DFT results

CsInBiH (P3m1) / AM05 / elastic modulus C44: 10.15 GPa / Poisson's ratio (Hill): 0.260 / aggregate compressional wave velocity VP: 2.391 km s⁻¹ / transverse sound velocity vt of the polycrystalline aggregate: 1.362 km s⁻¹ / θD^el: 139.7 K
rhombohedral Cd₄HgSTe₄ (No. 160) / Stillinger-Weber (force field) / elastic modulus C44: 18.99 GPa / Poisson's ratio (Hill): 0.301 / aggregate compressional wave velocity VP: 3.451 km s⁻¹ / transverse sound velocity vt of the polycrystalline aggregate: 1.841 km s⁻¹ / θD^el: 193.0 K
rhombohedral intermetallic Nb₂Ta₃Al (No. 166) / PET-MAD-S 1.6 (machine-learned potential) / elastic modulus C44: 74.15 GPa / frequency of the highest optical mode at Γ in the computed cell: 455.9 1/cm / Poisson's ratio (Hill): 0.305 / aggregate compressional wave velocity VP: 4.734 km s⁻¹ / transverse sound velocity vt of the polycrystalline aggregate: 2.507 km s⁻¹ / θD^el: 317.0 K
TiMo7N8 (P-6m2) / PET-OMat-S (machine-learned potential) / elastic modulus C44: 212.5 GPa / Poisson's ratio (Hill): 0.250
rhombohedral Y₂SnC (yttrium tin carbide) (No. 166) / PET-OMat-S (machine-learned potential) / elastic modulus C44: 38.08 GPa / Poisson's ratio (Hill): 0.244 / aggregate compressional wave velocity VP: 4.846 km s⁻¹ / transverse sound velocity vt of the polycrystalline aggregate: 2.819 km s⁻¹ / θD^el: 329.4 K
trigonal MoSi₇C₈ (No. 156) / PET-OMAD-S (machine-learned potential) / elastic modulus C44: 101.4 GPa / Poisson's ratio (Hill): 0.239
TaSiP (P4/nmm) / PET-OMat-S (machine-learned potential) / elastic modulus C44: 104.1 GPa / Poisson's ratio (Hill): 0.229 / aggregate compressional wave velocity VP: 6.147 km s⁻¹ / transverse sound velocity vt of the polycrystalline aggregate: 3.645 km s⁻¹ / θD^el: 485.2 K
tetragonal LaNiSiN (No. 129) / SevenNet-l3i5 (machine-learned potential) / elastic modulus C44: 39.48 GPa / Poisson's ratio (Hill): 0.362 / aggregate compressional wave velocity VP: 5.484 km s⁻¹ / transverse sound velocity vt of the polycrystalline aggregate: 2.548 km s⁻¹ / θD^el: 342.4 K
trigonal intermetallic Mg₆IrPd₂ (No. 164) / SevenNet-l3i5 (machine-learned potential) / elastic modulus C44: 4.56 GPa / Poisson's ratio (Hill): 0.423 / aggregate compressional wave velocity VP: 3.938 km s⁻¹ / transverse sound velocity vt of the polycrystalline aggregate: 1.435 km s⁻¹ / θD^el: 186.8 K
tetragonal B₄Si₄Ge₄AsP₃ (No. 81) / PET-OMat-S (machine-learned potential) / elastic modulus C44: 94.89 GPa / frequency of the highest optical mode at Γ in the computed cell: 731.9 1/cm / alloy formation enthalpy from the P-4 parent compounds BSiGeAs and BSiGeP: 7.880 meV per atom / Poisson's ratio (Hill): 0.197 / Vickers hardness HV from an empirical formula: 11.96 GPa / aggregate compressional wave velocity VP: 7.377 km s⁻¹
CoNi2Cu2 (P-3m1) / PET-OMat-S (machine-learned potential) / elastic modulus C44: 58.31 GPa / Poisson's ratio (Hill): 0.315 / aggregate compressional wave velocity VP: 5.479 km s⁻¹ / transverse sound velocity vt of the polycrystalline aggregate: 2.850 km s⁻¹ / θD^el: 424.8 K
trigonal intermetallic Fe₉PtPd₂ (No. 164) / MACE-MPA-0 (machine-learned potential) / elastic modulus C44: 35.71 GPa / Poisson's ratio (Hill): 0.375 / aggregate compressional wave velocity VP: 4.565 km s⁻¹ / transverse sound velocity vt of the polycrystalline aggregate: 2.040 km s⁻¹ / θD^el: 291.2 K
tetragonal intermetallic TiPtAuCu (No. 119) / PET-MAD-S 1.6 (machine-learned potential) / elastic modulus C44: 83.52 GPa / Poisson's ratio (Hill): 0.357 / aggregate compressional wave velocity VP: 4.154 km s⁻¹ / transverse sound velocity vt of the polycrystalline aggregate: 1.956 km s⁻¹ / θD^el: 266.6 K
tetragonal intermetallic BaMg₂PtAu (No. 107) / PET-MAD-S 1.6 (machine-learned potential) / elastic modulus C44: 26.10 GPa / Poisson's ratio (Hill): 0.320 / aggregate compressional wave velocity VP: 3.301 km s⁻¹ / transverse sound velocity vt of the polycrystalline aggregate: 1.698 km s⁻¹ / θD^el: 196.4 K
SrRh2Ga2 (I4/mmm) / PET-OMat-S (machine-learned potential) / elastic modulus C44: 36.40 GPa / Poisson's ratio (Hill): 0.256 / aggregate compressional wave velocity VP: 4.074 km s⁻¹ / transverse sound velocity vt of the polycrystalline aggregate: 2.333 km s⁻¹ / θD^el: 285.0 K
trigonal HgInTeI (No. 156) / rVV10 / elastic modulus C44: 11.09 GPa / Poisson's ratio (Hill): 0.303
Cs3K2AgSb2 (R-3m) / SevenNet-l3i5 (machine-learned potential) / elastic modulus C44: 4.58 GPa / Poisson's ratio (Hill): 0.262 / aggregate compressional wave velocity VP: 2.063 km s⁻¹ / transverse sound velocity vt of the polycrystalline aggregate: 1.172 km s⁻¹ / θD^el: 110.2 K
tetragonal AcZnAsO (No. 129) / MACE-MPA-0 (machine-learned potential) / elastic modulus C44: 31.47 GPa / Poisson's ratio (Hill): 0.285 / aggregate compressional wave velocity VP: 3.880 km s⁻¹ / transverse sound velocity vt of the polycrystalline aggregate: 2.128 km s⁻¹ / θD^el: 259.4 K
tetragonal intermetallic TiCoPtAl (No. 119) / r²SCAN / elastic modulus C44: 95.46 GPa / Poisson's ratio (Hill): 0.315 / aggregate compressional wave velocity VP: 5.646 km s⁻¹ / transverse sound velocity vt of the polycrystalline aggregate: 2.936 km s⁻¹ / θD^el: 410.2 K
tetragonal KHI₂ (No. 140) / HSE / elastic modulus C44: 3.13 GPa / Poisson's ratio (Hill): 0.278 / aggregate compressional wave velocity VP: 2.144 km s⁻¹ / transverse sound velocity vt of the polycrystalline aggregate: 1.190 km s⁻¹ / θD^el: 119.3 K
tetragonal intermetallic Sr₂MgZnBi₄ (No. 119) / SevenNet-0 (machine-learned potential) / elastic modulus C44: 7.52 GPa / Poisson's ratio (Hill): 0.328 / aggregate compressional wave velocity VP: 2.315 km s⁻¹ / transverse sound velocity vt of the polycrystalline aggregate: 1.171 km s⁻¹ / θD^el: 123.5 K
tetragonal BaAl₂S₄ (barium aluminum sulfide) (No. 97) / MACE-MPA-0 (machine-learned potential) / elastic modulus C44: 18.25 GPa / Poisson's ratio (Hill): 0.264 / aggregate compressional wave velocity VP: 4.509 km s⁻¹ / transverse sound velocity vt of the polycrystalline aggregate: 2.554 km s⁻¹ / θD^el: 285.3 K
rhombohedral Cd₃Zn₂SeTe₄ (No. 160) / PET-MAD-S 1.6 (machine-learned potential) / elastic modulus C44: 16.05 GPa / Poisson's ratio (Hill): 0.313 / aggregate compressional wave velocity VP: 3.449 km s⁻¹ / transverse sound velocity vt of the polycrystalline aggregate: 1.799 km s⁻¹ / θD^el: 190.3 K
tetragonal YNbO₄ (yttrium niobium oxide) (No. 141) / PET-MAD-S 1.6 (machine-learned potential) / elastic modulus C44: 34.39 GPa / frequency of the highest optical mode at Γ in the computed cell: 890.7 1/cm / Poisson's ratio (Hill): 0.345 / aggregate compressional wave velocity VP: 6.411 km s⁻¹ / transverse sound velocity vt of the polycrystalline aggregate: 3.118 km s⁻¹ / θD^el: 427.2 K